At the PBE level, Pt<sub>8</sub>MoHf (space group P-1, #2) (+2.4% axial strain in the [001] direction) shows a mean density of states in a window of roughly ±0.2 eV centred on E<sub>F</sub> of 1.021 states/eV per atom.

At the PBE level, Hg<sub>4</sub>CsAs<sub>3</sub> (space group P4/mmm, #123) shows a mean density of states in a window of roughly ±0.2 eV centred on E<sub>F</sub> of 0.359 states/eV per atom.

According to optB88-vdW, 1T-PtSe2 (space group P-3m1) (+1.6% biaxial strain in the (0001) plane) (remark: doubtful: it relaxed to a cell whose proportions differ from the given one's by over 8%) has a mean density of states in a window of roughly ±0.2 eV centred on E<sub>F</sub> of 0.203 states/eV per atom, a total energy per atom referenced to zero strain of 5.663 meV atom⁻¹ and an average of the two in-plane principal stresses (tension taken as positive) of 2.417 GPa.

According to r2SCAN+D3(BJ)+SOC, C15 Laves phase V<sub>2</sub>Ta (+1% axial strain in the [001] direction) has a mean density of states in a window of roughly ±0.2 eV centred on E<sub>F</sub> of 1.286 states/eV per atom, a total energy per atom referenced to zero strain of 0.705 meV atom⁻¹ and a uniaxial stress σ (positive in tension) of 1.571 GPa.